* IrF6_ad → IrF5_ad + F_ad on IrSi (011) (Si-terminated, axes b < a < c): rev-vdW-DF2 (remark: this method missed its lab check; it probably has a faster way to split; the saddle is mainly another motion than the bond's breaking) activation energy from the adsorbed reactant 0.15 eV, E_a,app (from the gas-phase reactant) -4.21 eV
* CH2CHC(O)CHC* dissociation to CHCHC(O)CHC* + H* at the (0001) surface of ruthenium: optB88-vdW//rev-vdW-DF2 (remark: the same calculation in rev-vdW-DF2 missed its lab check) activation energy from the adsorbed reactant 0.53 eV
* reaction Mo(PhMe)2* → Mo(PhMe)* + PhMe* on Mo(110): r2SCAN+rVV10//rev-vdW-DF2 (remark: the same calculation in rev-vdW-DF2 missed its lab check; the path may rise further; only an estimate, as no saddle converged) activation energy from the adsorbed reactant 1.13 eV, E_a,app (from the gas-phase reactant) -1.21 eV
* B–H bond scission of BH* to B* + H* over Ir(111): RPBE//rev-vdW-DF2 activation energy from the adsorbed reactant 0.50 eV
* the reaction MoF6* → MoF5* + F* on Mo/N-terminated β-Mo2N(001): rev-vdW-DF2 (remark: this method missed its lab check; the barrier may be too low, as DFT didn't follow the whole path) activation energy from the adsorbed reactant 0.13 eV, E_a,app (from the gas-phase reactant) -3.71 eV
* reaction Rh(EtCp)(chd)* → Rh(chd)* + (EtCp)* on Rh(111), chd: 1,3-cyclohexadiene: rev-vdW-DF2 (remark: this method missed its lab check; the path may rise further; only an estimate, as no saddle converged) activation energy from the adsorbed reactant 0.37 eV, E_a,app (from the gas-phase reactant) -1.13 eV